1. Ca$_{3}$WN$_{3}$ (space group P6$_{3}$/m, #176), C dopant on a N site, site fraction 1/12: HSE substitution energy 1.85 eV
2. Hf$_{3}$Zr$_{4}$N$_{7}$ (space group R3, #146), O dopant on a N site (site 2 of 3), site fraction 1/14: OFR2 (remark: doubtful: it includes the strain energy of another functional's geometry) substitution energy -1.10 eV
3. TaRuRhNi (space group Pmmm), Fe substituting for Ru, 1 in 8: r²SCAN substitution energy 0.15 eV
4. Pd$_{2}$Ge (space group P31m, #157), vanadium dopant on a Pd site (11-fold site), site fraction 1/18: r²SCAN substitution energy 0.82 eV